HSE06+D3 predicts that In2Te3 (Cmc21, orthorhombic) ((001)-plane biaxial strain: +1%) has a theoretical smallest direct gap of 1.031 eV. As measured, unstrained In2Te3 (F-43m) has a smallest direct gap of 1.14 eV (298 K).
TM gives Fe4GaGe3 (R3, rhombohedral) (remark: doubtful: it includes the strain energy of another functional's geometry) an energy of formation of -0.21 eV per atom.
rev-vdW-DF2 gives Mg2Ga2S2Se3 (P-3m1, trigonal) a hole mass (harmonic mean over directions) of 0.482 m_e, a shear modulus (Hill average) of 21.54 GPa, a Young's modulus (Hill average) of 54.72 GPa, an elastic constant C11 of 95.73 GPa and an elastic constant C12 of 33.78 GPa.
PET-OMat-S (machine-learned potential) gives TaNb4Mo5 (P4/mmm) a volume of 16.9 Å³ per atom.
r²SCAN+D3(BJ) gives AsSe2 (C2/m, monoclinic) (at a pressure of 2 GPa) a longest distance from Se to its first shell of neighbours of 2.680 Å and a change in volume of -6.738 %.
MACE-MPA-0 (machine-learned potential) predicts that Hf4Ru5Ga (P4/mmm, tetragonal) has a shear modulus (Hill average) of 98.54 GPa, a Young's modulus (Hill average) of 254.1 GPa, an elastic constant C11 of 354.0 GPa, an elastic constant C12 of 124.2 GPa, an elastic constant C13 of 115.5 GPa and an elastic constant C33 of 393.1 GPa.
PET-OMat-S (machine-learned potential) predicts that FeCu2 (P21/m, monoclinic) (remark: not the ground state) has a shear modulus (Hill average) of 58.29 GPa, a Young's modulus (Hill average) of 154.2 GPa, a highest zone-centre vibration of the computed cell of 262.6 cm⁻¹, a Poisson's ratio (Hill average) of 0.323, a longitudinal speed of sound in a polycrystal of 5.101 km/s and a transverse speed of sound in a polycrystal of 2.608 km/s.
r2SCAN predicts that Mg4Sn2S3Te3 (P3m1, trigonal) has an energy of formation of -0.91 eV per atom.